Simulation summary

formula; symmetry; system; theory; remark; result
amorphous Ga2O3; -; "Ga atom (bonded to 5 O; 3.90 Å from the defect) at an O vacancy with one H 2.6 Å away (charge -1; as H on metal; the missing O was bonded to 4 Ga; the metals nearest to the vacant site are Ga at 1.5 Å, Ga at 1.8 Å, Ga at 2.3 Å, Ga at 2.3 Å and Ga at 3.3 Å)"; HSE06 on r2SCAN geometries; "such values missed their lab check; a learned potential made the glass; metals trap two of the electrons"; quadrupole coupling C_Q of ⁷¹Ga 18.2 MHz
Hf0.5Zr0.5O2/SiO2/(001) Si heterostructure; -; "O atom (bonded to 3 Zr at 2.04 to 2.48 Å and 1 Hf at 2.07 Å; 0.2 Å from the defect's centre; 2.7 Å into the amorphous Hf0.5Zr0.5O2 from the SiO2/Hf0.5Zr0.5O2 interface nearest the channel's lower face) at an O vacancy (charge +2; 2.8 Å into the amorphous Hf0.5Zr0.5O2 from the SiO2/Hf0.5Zr0.5O2 interface nearest the channel's lower face) in a stack"; PBEsol ΔSCF on HSE06 geometries; "atoms' shifts narrowly missed their lab check; one small model of the interface; atoms move off their sites; the defect has rebonded away from its first site; a final state kept from drawing electrons into an empty level; without the defect, a final state kept from drawing electrons into an empty level"; "core-level O 1s binding-energy shift (relative to the same atom without the defect) 1.06 eV; initial-state part of the O 1s shift (relative to the same atom without the defect) 1.02 eV; final-state (screening) part of the O 1s shift (relative to the same atom without the defect) 0.04 eV"
Al3Nb; I4/mmm, No. 139; cadmium diffusion via vacancies, on Al's site, paired with a vacancy of Al; DFT (r2SCAN); not checked against measurements; solute-vacancy binding energy (positive if they attract) -0.05 eV
dissociation of adsorbed SiCl3I into adsorbed SiCl2I and Cl on the Co/Si-terminated CoSi2(110) surface; -; -; harmonic transition-state theory on RPBE//rev-vdW-DF2; a lower path, on which other bonds change too, may exist; "log10 of the backward rate constant in s⁻¹ (300 °C, per site at unit coverages) -4.0; log10 of the reaction probability per collision from the gas (300 °C) -14.7"